Calculated properties

Formula	Symmetry	Theory	Result
FeZrSi	#62	DFT (r2SCAN)	mass density 6.29 g cm⁻³; energy relative to competing phases -41 meV/atom; E$_{coh}$ 5.71 eV per atom; DOS(E$_{F}$) 0.25 per eV per atom
BiLuBa$_{2}$O$_{6}$	#148	DFT (r2SCAN)	formation energy per atom -2.68 eV per atom
SnTl$_{4}$Se$_{3}$	#140	r2SCAN+rVV10	calculated electronic band gap 0.00 eV
CdBa$_{2}$	#140	DFT (r2SCAN)	formation energy per atom -0.20 eV per atom